First-principles data

Task: estimate the BEEF-vdW result for neutral V_Ni (next to 8 Al, 2 Ni and 2 Pt) in Ti-Pt-Ni-Al compound TiPtNi₃Al₅ (space group P1, No. 1) (30-atom supercell, elemental reference states) (remark: doubtful: it includes the strain energy of another functional's geometry).
Answer: formation energy 1.19 eV

Q: What does SevenNet-0+D3(BJ) (machine-learned potential) give for neutral Hᵢ in TiSiO₄ (space group F-43m, No. 216) (24-atom supercell, elemental reference states)?
A: The formation energy is 2.02 eV.

Task: estimate the r²SCAN result for neutral V_Ru in LaRu₂GeN (space group Cmcm, No. 63) (30-atom supercell, elemental reference states).
Answer: formation energy 1.32 eV

Task: estimate the GGA-PBEsol result for neutral V_S (site 2 of 4) in scandium sulfide Sc₅S₇ (space group C2/m, No. 12) (supercell of 36 atoms, under scandium-rich conditions).
Answer: formation energy 0.41 eV

Task: estimate the PET-OMAD-S (machine-learned potential) result for a neutral Hf vacancy in Sc4HfN4 (space group R-3m) (36-atom cell, from the pure elements).
Answer: formation energy 5.03 eV

Q: What does PET-OMat-S (machine-learned potential) give for neutral V_Zn in W-Fe-Zn compound WFe₄Zn (space group F-43m, No. 216) (24-atom supercell, elemental reference states)?
A: The formation energy is 2.23 eV.

Q: What does WC give for a neutral Al interstitial in Al2AsSb (space group Pm) (24-atom cell, from the pure elements) (remark: doubtful: it includes the strain energy of another functional's geometry)?
A: The formation energy is 2.17 eV.

Q: What does SOGGA give for neutral V_Fe (site 1 of 4) in Fe-Co compound Fe₁₅Co (space group Pm-3m, No. 221) (supercell of 32 atoms, under cobalt-rich conditions) (remark: doubtful: it includes the strain energy of another functional's geometry)?
A: The formation energy is 2.48 eV.

Task: estimate the HSE result for neutral V_B in strontium iridium boride SrIr₂B₂ (space group Fddd, No. 70) (30-atom supercell, elemental reference states) (remark: doubtful: it includes the strain energy of another functional's geometry).
Answer: formation energy 2.74 eV

Task: estimate the GGA-PBEsol result for neutral Inᵢ in Au-Ag-In-Sn compound Au₇AgIn₆Sn₂ (space group Pmm2, No. 25) (32-atom supercell, elemental reference states).
Answer: formation energy 1.34 eV

Task: estimate the r²SCAN result for a neutral H interstitial in BaSrMg4 (space group F-43m) (24-atom cell, from the pure elements).
Answer: formation energy -0.42 eV

Task: estimate the PET-OMAD-S (machine-learned potential) result for neutral V_Pt (site 2 of 7) in Rh-Pt compound Rh₃Pt₁₃ (space group Amm2, No. 38) (supercell of 32 atoms, under rhodium-rich conditions).
Answer: formation energy 1.15 eV

Task: estimate the HSE result for a neutral O vacancy in Ba4Cu3O6Se (space group Im-3m) (28-atom cell, from the pure elements) (remark: doubtful: it includes the strain energy of another functional's geometry).
Answer: formation energy 2.07 eV

Q: What does r²SCAN give for neutral V_Ti (next to 4 C and 2 N) in Ti₅CN₄ (space group I4/mmm, No. 139) (50-atom supercell, elemental reference states)?
A: The formation energy is 5.63 eV.

Q: What does r²SCAN give for neutral V_Te in ordered ScTe₀.₅Se₀.₅ (space group P-6m2, No. 187) (36-atom supercell, elemental reference states)?
A: The formation energy is 3.99 eV.

Task: estimate the optB88-vdW result for neutral W_Te in 2H-WTe₂ (space group P6₃/mmc, No. 194) (supercell of 24 atoms, under tellurium-rich conditions) (remark: doubtful: it includes the strain energy of another functional's geometry).
Answer: formation energy 4.25 eV

Task: estimate the r2SCAN-L result for a neutral Ta vacancy (site 1 of 2) in Ta3V2C5 (space group R-3m) (40-atom cell, from the pure elements) (remark: doubtful: it includes the strain energy of another functional's geometry).
Answer: formation energy 3.45 eV

Q: What does MS-B86bl give for a neutral Ni interstitial in SrMoNiP2 (space group I-4m2) (25-atom cell, from the pure elements) (remark: doubtful: it includes the strain energy of another functional's geometry)?
A: The formation energy is 1.37 eV.

Task: estimate the GGA-PBEsol result for neutral Cᵢ in Ga-Al-Sn compound Ga₅AlSn (space group P4/mmm, No. 123) (28-atom supercell, elemental reference states) (remark: doubtful).
Answer: formation energy 4.45 eV

Q: What does r²SCAN give for neutral V_Pt (site 4 of 4) in Ti-Pt-Cu compound TiPt₉Cu₂ (space group P4/mmm, No. 123) (48-atom supercell, elemental reference states)?
A: The formation energy is 1.60 eV.

Q: What does HSE give for a neutral In-on-Rh antisite in Y3Rh3In2 (space group P63/mcm) (32-atom cell, from the pure elements) (remark: doubtful: it includes the strain energy of another functional's geometry)?
A: The formation energy is 1.56 eV.

Q: What does SevenNet-0 (machine-learned potential) give for neutral Ir_Sc in Sc-Fe-Ir-Rh compound ScFeIrRh (space group F-43m, No. 216) (32-atom supercell, elemental reference states)?
A: The formation energy is 2.90 eV.

Task: estimate the GGA-PBEsol result for neutral Ag_Sb (site 3 of 3) in strontium palladium silver antimonide Sr₂PdAg₃Sb₄ (space group P-4m2, No. 115) (40-atom supercell, elemental reference states).
Answer: formation energy 1.42 eV

Q: What does r²SCAN give for a neutral Mg-on-Cu antisite (next to 2 Cu and 8 Zn) in MgCu3Zn9 (space group P-1) (26-atom cell, from the pure elements)?
A: The formation energy is 0.89 eV.

Q: What does LDA give for neutral Krᵢ in rubidium magnesium iridium chloride RbMgIrCl₆ (space group P312, No. 149) (27-atom supercell, elemental reference states) (remark: doubtful: it includes the strain energy of another functional's geometry)?
A: The formation energy is 0.15 eV.

Task: estimate the LDA result for neutral V_Ru in calcium ruthenium germanide Ca₃Ru₄Ge₄ (space group I-43m, No. 217) (44-atom supercell, elemental reference states) (remark: doubtful: it includes the strain energy of another functional's geometry).
Answer: formation energy 1.09 eV

Q: What does SevenNet-l3i5 (machine-learned potential) give for neutral Nᵢ in Ac₂NOCl (space group P3m1, No. 156) (30-atom supercell, elemental reference states)?
A: The formation energy is 0.57 eV.

Q: What does r²SCAN give for neutral V_Sc in scandium selenide ScSe (space group P6₃/mmc, No. 194) (supercell of 32 atoms, under scandium-rich conditions) (remark: doubtful)?
A: The formation energy is 0.77 eV.

Task: estimate the r2SCAN+D3(BJ)-ATM result for neutral Te_Se (site 2 of 5) in ordered In₀.₅Ga₀.₅Se₀.₆₂₅Te₀.₃₇₅ (space group Pm, No. 6) (32-atom supercell, elemental reference states).
Answer: formation energy 0.49 eV

Task: estimate the HSE result for neutral S_Pd in uranium palladium sulfide UPd₂S₄ (space group C2/c, No. 15) (28-atom supercell, elemental reference states) (remark: doubtful: it includes the strain energy of another functional's geometry).
Answer: formation energy 2.63 eV

Q: What does LDA give for neutral V_O in portlandite CaH₂O₂ (45-atom supercell, elemental reference states) (remark: doubtful: it includes the strain energy of another functional's geometry)?
A: The formation energy is 4.71 eV.

Task: estimate the MACE-MPA-0 (machine-learned potential) result for a neutral Cd vacancy (site 6 of 7) in Cd7ZnS7Te (space group R3m) (48-atom cell, from the pure elements).
Answer: formation energy 2.76 eV